Simulation summary

At the HSE06@PBE level, HfGe$_4$SiN$_8$ (R3m) (-1.6% biaxial strain in the (10-10) plane) shows a calculated smallest direct gap of 3.254 eV.

At the PBE level, In$_4$AgNi$_6$Pd (Pmm2) (+0.75% biaxial strain in the (001) plane) shows a volume of 17.1 Å³ per atom.

According to PBE, NiAs-type PtBi (P63/mmc) has a density of states within about 0.2 eV of the Fermi level of 0.481 states/eV per atom and a mean Fermi velocity of 8.850 10⁵ m/s.

According to PBEsol, NaS (Pm$\bar{3}$m) has a formation energy of -0.50 eV per atom. Experiment gives Na2S2 (β, P-62m) a formation enthalpy of -397.06 kJ/mol, or -1.0288 eV/atom (single crystal, 298.15 K).

According to WC, NiCo$_8$Ru (P3m1) has a magnetic moment of 1.26 μB per atom.

According to SCAN, CoTiSi (P$\bar{6}$2m) (-4.5% biaxial strain in the (0001) plane) has a density of states within about 0.2 eV of the Fermi level of 0.484 states/eV per atom.

According to revPBE, GeSi$_3$O$_8$ (Fmm2) has an electron effective mass of 0.62 electron masses.

According to PET-OMAD-S (machine-learned potential), TaYBa$_2$O$_6$ (Fm$\bar{3}$m) has a longitudinal speed of sound in a polycrystal of 5.901 km/s, a transverse speed of sound in a polycrystal of 3.334 km/s and an elastic Debye temperature of 448.4 K.

According to HSE06, a sheet of HfSTe (-0.5% biaxial strain in its plane) (remark: doubtful) has an electron affinity of 4.59 eV.

According to PBEsol, ScZr$_3$N (Pm$\bar{3}$m) (at 1.5 GPa) has a lattice constant a of 4.494 Å, a density of 6.087 g/cm³, a mean distance to the nearest neighbour of 2.433 Å and a mean distance from the Zr site to its 2 nearest neighbours of 2.247 Å.

At the PBEsol level, Ru$_2$SrBaO$_6$ (Imm2) shows a volume of 12.3 Å³ per atom.

At the HSE06@PBE level, an atomically thin sheet of AlSe (-0.75% uniaxial strain along a shortest lattice vector) shows a calculated smallest direct gap of 3.421 eV.

At the PET-MAD-S 1.6 (machine-learned potential) level, BaSrF$_4$ (P4/mmm) shows a volume of 18.0 Å³ per atom.

According to HSE06, TaBiLaKO$_6$ (P4mm) has a calculated band gap of 2.93 eV.

At the PBEsol level, MnCu$_3$ (Pmmm) (+1.5% biaxial strain in the (001) plane) shows a magnetic moment of 0.00 μB per atom.

At the PBEsol level, parkerite-type Bi$_2$Pd$_3$Se$_2$ shows a density of states within about 0.4 eV of the Fermi level of 0.338 states/eV per atom.

At the PBEsol level, NbWTa$_2$P$_4$ (P3m1) shows a density of 10.43 g/cm³, a mean distance to the nearest neighbour of 2.493 Å, a lattice constant a of 3.269 Å, a lattice constant c of 13.12 Å and a mean distance from the Nb site to its 6 nearest neighbours of 2.512 Å.

According to PBE, marcasite-type RuSb$_2$ (remark: without LO-TO splitting) has a highest zone-center phonon of 234 cm⁻¹.

At the LAK level, PdPtSi$_2$ (Pmc2$_1$) (-0.75% uniaxial strain along [010]) shows a density of states within about 0.2 eV of the Fermi level of 0.231 states/eV per atom.

According to PET-OMAD-S (machine-learned potential), Al$_3$Ga$_3$InN$_7$ (Cm) has a bulk modulus of 178 GPa.

At the r2SCAN level, InAgRb$_2$Cl$_6$ double perovskite (Fm$\bar{3}$m) shows an electron effective mass of 0.30 electron masses.

At the PBEsol level, VTaTiSi$_6$ (P2) shows a formation energy of -0.61 eV per atom.

At the MACE-MPA-0+D3(BJ) (machine-learned potential) level, Cu$_2$ClI (P4mm) shows a lowest optical phonon at the zone centre (negative if imaginary) of 35.25 cm⁻¹.

At the r2SCAN level, Hg$_2$Sb$_2$Te$_5$ (P$\bar{3}$m1) (P-3m1 order with 43% unlike pairs) shows a calculated band gap of 0.00 eV.